Calculated properties

Compound	Space group	System	Theory	Calculated band gap E$_{g}$ [eV]
Sr$_{2}$NiGe(11-20)	#160	d$_{slab}$ = 6.3 Å	r²SCAN	0.0